At the DFT-LDA level, FePtNi2 (space group Pmmm) shows a longest Pt–neighbour distance in the first coordination sphere of 2.587 Å.
According to DFT (PBE), CoPtNi (space group Imm2) (-2% biaxial strain in the (001) plane) has a longest Pt–neighbour distance in the first coordination sphere of 2.616 Å and a lattice strain Δd/d0 of the (001) planes of 1.844 %.
According to r2SCAN meta-GGA, Ru11Pt (space group Pmm2) has a longest Pt–neighbour distance in the first coordination sphere of 2.715 Å.
At the DFT (PBEsol) level, ordered PtGe0.5Si0.5 (space group Pmc21) shows a longest Pt–neighbour distance in the first coordination sphere of 2.944 Å.
At the r2SCAN meta-GGA level, TiPtSiGe (space group Pmc21) (under biaxial strain of +1.5% in the (001) plane) shows a longest Pt–neighbour distance in the first coordination sphere of 2.635 Å and a lattice strain Δd/d0 of the (001) planes of -1.676 %.
According to DFT (PBEsol), VPtNi (space group C2/c) (under biaxial strain of -1.2% in the (001) plane) has a longest Pt–neighbour distance in the first coordination sphere of 2.692 Å and a lattice strain Δd/d0 of the (001) planes of 0.773 %.
At the r2SCAN meta-GGA level, WPt (space group Pmma) (under biaxial strain of -1% in the (100) plane) shows a longest Pt–neighbour distance in the first coordination sphere of 2.815 Å and a lattice strain Δd/d0 of the (100) planes of 0.582 %.
At the DFT (PBE) level, PtNiSi2 (space group Pmn21) shows a longest Pt–neighbour distance in the first coordination sphere of 2.836 Å.
At the DFT (PBEsol) level, RuCoIrPtSi8 (space group Pmm2) (under biaxial strain of +1.2% in the (001) plane) shows a longest Pt–neighbour distance in the first coordination sphere of 2.551 Å.
According to DFT (PBEsol), Fe3Co3Pt2 (space group Pmmm) has a longest Pt–neighbour distance in the first coordination sphere of 2.600 Å.
According to DFT (PBEsol), CoPt3Ni4Si8 (space group Cm) (uniaxial [001] strain of -1.5%) has a longest Pt–neighbour distance in the first coordination sphere of 2.851 Å and a mean lateral strain ε_lat of 0.498 %.
According to DFT (PBEsol), PtNi3GeSi3 (space group Pm) (under 6 GPa) has a longest Pt–neighbour distance in the first coordination sphere of 2.772 Å and a relative volume change of -3.100 %.
At the DFT (PBEsol) level, Fe3PtNi8 (space group Pmmm) (-1.5% biaxial strain in the (001) plane) shows a longest Pt–neighbour distance in the first coordination sphere of 2.579 Å and a lattice strain Δd/d0 of the (001) planes of 1.757 %.
At the DFT (PBEsol) level, PtNiGeSi (space group Pmc21) (uniaxial [001] strain of +2%) shows a longest Pt–neighbour distance in the first coordination sphere of 2.906 Å and a mean lateral strain ε_lat of -0.690 %.
According to DFT (PBE), Ir2PtNiSi4 (space group Pm) (+1.5% uniaxial strain along [001]) has a longest Pt–neighbour distance in the first coordination sphere of 2.998 Å and a mean lateral strain ε_lat of -0.500 %.
According to DFT (PBEsol), PtPdGe2 (space group Pmc21) (uniaxial [001] strain of +1%) has a longest Pt–neighbour distance in the first coordination sphere of 2.991 Å and a mean lateral strain ε_lat of -0.388 %.